When the trigonal Te(10-11) surface (t_film = 11.6 Å) is calculated with TPSS, the work function is 5.22 eV. Experimentally, Te (A8, P3121) has a work function of 4.76 eV (photoelectric). We ran GGA-PBE on a thin (001)-oriented layer of NiB (roughly 9 angstroms thick) and found that its work function is 5.17 eV. We ran RPBE on the CsCl-type MgSc(110) surface (t_film = 7.6 Å) and found that its work function is 3.75 eV. When the epsilon-FeSi(001) surface (t_film = 6.7 Å) is calculated with r2SCAN+rVV10 (remark: doubtful), the work function is 4.68 eV. We ran vdW-DF-C09 on an isolated sheet of trigonal ScGe2SbSe5 in #156 (layer count 2) (remark: doubtful) and found that its work function is 4.04 eV. When the hexagonal La3Sc(0001) surface in #194 (t_film = 14.2 Å) is calculated with GGA-PBE, the work function is 3.31 eV. We ran LDA on a thin (100)-oriented layer of TaTiSi2 (film thickness ~10 Å, plane indexed on the ordered lattice, Nb replacing the outermost Ti atoms) and found that its work function is 4.33 eV. We ran rev-vdW-DF2 on a sheet of PbSnSe3 (remark: doubtful) and found that its work function is 5.95 eV.